First-principles data

ordered Zr0.5Ti0.5Ge0.5Si1.5 [C222_1], neutral zirconium-on-silicon antisite defect (Zr_Si) (14-fold site), supercell size: 36 atoms, reference: pure elements
functional: r2SCAN
formation energy: 0.85 eV

TaSiTe [P4/nmm], selenium substituting for tellurium (Se_Te), substituted fraction x = 1/8
functional: optB88-vdW
substitution energy: -0.65 eV

Sb4Se3Te3 [Immm], (010) surface, 6.0 Å film
functional: r2SCAN
work function: 4.20 eV

InRbP(010) slab [C2/m], t_film = 6.2 Å
functional: r2SCAN+rVV10+SOC
ionization potential: 2.94 eV

Pd4La3Ca3 [C2], neutral lanthanum-on-palladium antisite defect (La_Pd) (site 3 of 3), simulation box of 30 atoms
functional: optB88-vdW
density of states within about 0.4 eV of the Fermi level: 0.823 states/eV per atom

In5Ag12Au2, (100) film, ~13 Å thick, indexed on the ordered crystal's axes
functional: r2SCAN
density of states within about 0.2 eV of the Fermi level: 0.323 states/eV per atom

RhCuLi2O4 [P2/m]
functional: PBEsol
density of states within about 0.4 eV of the Fermi level: 0.465 states/eV per atom
spin polarisation near the Fermi level: -2.34 %
largest spin moment on one atom: 0.327 μB

inverse spinel NiFe2O4 [Imma], neutral O vacancy (next to 2 Fe and 2 Ni), 28-atom cell, from the pure elements
functional: r2SCAN
formation energy: 3.57 eV

CrLiSe2(11-20) slab [R-3m], t_film = 3.7 Å
functional: PBEsol
surface energy: 0.60 J/m2

TiPtS4 [P-3m1]
functional: SCAN
density of states within about 0.4 eV of the Fermi level: 0.183 states/eV per atom

Sc2Ca2Sb2P(100) slab [I4/mmm], t_film = 9.7 Å
functional: SG4
remark: doubtful: it includes the strain energy of another functional's geometry
surface energy: 0.68 J/m2

Bi2SeO6 [Ccce], (110) surface, 8.0 Å film
functional: PBEsol
surface energy: 0.30 J/m2

Au2InSb [P4/mmm]
functional: r2SCAN+SOC
remark: doubtful: it includes the strain energy of another functional's geometry
formation energy: -0.12 eV/atom

VNb4C5(110) slab [C2/m], t_film = 11.8 Å
functional: r2SCAN+SOC
work function: 3.55 eV

ordered Ca2IrRhAl0.5Ga0.5 [C2]
functional: HSE12s
volume: 20.3 Å³/atom

NbPtNi4 [F-43m]
functional: SevenNet-0 (machine-learned potential)
formation energy: -0.32 eV/atom